First-principles data

silicon contacted by amorphous Ti0.50Si0.50 (sample 14) with P in place of Si at site 1 of plane 3 (4 neighboring Si atoms) by DFT-r2SCAN => V_doped − V_undoped 1.64 Å3, residual energy after dopant removal 0.00059 eV, magnitude of the volume change remaining once the dopant is removed 0.024 Å3